SrAlSiH in P3m1, (11-20) surface, 12.6 Å film | HSE06 | E$_{vac}$ − E$_{VBM}$ 4.3 eV
(11$\bar{2}$0) rhombohedral ordered Cs$_{0.8}$K$_{0.2}$H surface in R$\bar{3}$m, 8.6 Å film | r²SCAN | E$_{vac}$ − E$_{VBM}$ 3.2 eV
infinite-layer barium cuprate | r²SCAN+D4 | density of states N(E) averaged over approximately E$_{F}$ ± 0.4 eV 0.202 states/eV per atom
rhombohedral Cu$_{2}$SnBr$_{6}$ in R$\bar{3}$ | HISS | computed direct band gap 2.139 eV
rhombohedral YInS$_{2}$ in R3m | PET-OMat-S (machine-learned potential) | B$_{0}$ 39 GPa
(11$\bar{2}$0) hexagonal BaZnGa surface in P6$_{3}$/mmc, 8.7 Å film | r²SCAN+SOC | workfunction 2.9 eV
monoclinic In$_{6}$P$_{3}$AsSb$_{2}$ in Pm, nitrogen atom occupying a phosphorus lattice site (site 2 of 3), 1 in 6 | PBEsol (remark: doubtful: it includes the strain energy of another functional's geometry) | substitution energy 1.4 eV
(100) monoclinic LaAuO$_{3}$ surface in P2$_{1}$/m, 3.8 Å film | SevenNet-l3i5 (machine-learned potential) | surface energy σ 0.4 J/m2
tetragonal Ir$_{2}$CuO$_{6}$ in P4$_{2}$/mnm | HSE06 | density of states N(E) averaged over approximately E$_{F}$ ± 0.4 eV 0.394 states/eV per atom
trigonal MoZnInF$_{6}$ in P312 | OFR2 | maximum local spin moment 2.543 μ_B
Ba2Pt5Au5 in Pmmm | MS-B86bl | density of states N(E) averaged over approximately E$_{F}$ ± 0.4 eV 0.478 states/eV per atom
AuInSb in F-43m, neutral Sb-on-Au antisite, 48-atom cell, from the pure elements | OFR2 (remark: doubtful: it includes the strain energy of another functional's geometry) | defect formation energy 0.7 eV